Within HSE06, the (010) surface of PdNiTe in Pnma (9.4 Å film) (remark: doubtful: it includes the strain energy of another functional's geometry) is found to have an E_surf of 0.87 J m⁻².
orthorhombic ZnSi2O5 (001) in Cmcm, no. 63 (thickness t = 9.7 Å) was studied in PBEsol, where its E_surf equals 0.88 J m⁻².
monoclinic InZnZr4 (110) in C2/m, no. 12 (thickness t = 10.9 Å) was studied in HSE06 (remark: doubtful: it includes the strain energy of another functional's geometry), where its E_surf equals 1.64 J m⁻².
trigonal Nb2HfC3 (10-10) in P-3m1, no. 164 (thickness t = 8.3 Å) was studied in r²SCAN+SOC, where its E_surf equals 3.66 J m⁻².
hexagonal Ru3V (0001) in P63/mmc, no. 194 (thickness t = 8.4 Å) was studied in HSE06 (remark: doubtful: it includes the strain energy of another functional's geometry), where its E_surf equals 2.26 J m⁻².
Within r2SCAN, tetragonal AlNiSc2 (110) in P4/mmm, no. 123 (thickness t = 9.1 Å) is found to have an E_surf of 1.46 J m⁻².
monoclinic Al2InScN4 (010) in C2/m, no. 12 (thickness t = 7.6 Å) was studied in HSE06 (remark: doubtful: it includes the strain energy of another functional's geometry), where its E_surf equals 2.54 J m⁻².
Within HSE06, monoclinic SnSr2O2S2 (010) in C2/m, no. 12 (thickness t = 7.6 Å) is found to have an E_surf of 0.69 J m⁻².
Within PBEsol, the (100) surface of SrPd2Sb2 in P4/nmm (9.3 Å film) is found to have an E_surf of 0.77 J m⁻².
Within HSEsol, orthorhombic Ru2WV3 (010) in Cmmm, no. 65 (thickness t = 12.7 Å) (remark: doubtful: it includes the strain energy of another functional's geometry) is found to have an E_surf of 3.39 J m⁻².
Within PET-OMat-S (machine-learned potential), tetragonal Ga5CuTi4 (110) in P4/m, no. 83 (thickness t = 8.8 Å) is found to have an E_surf of 1.80 J m⁻².
monoclinic Pb2SeTe (010) in C2/m, no. 12 (thickness t = 4.4 Å) was studied in BEEF-vdW (remark: doubtful: it includes the strain energy of another functional's geometry), where its E_surf equals 0.23 J m⁻².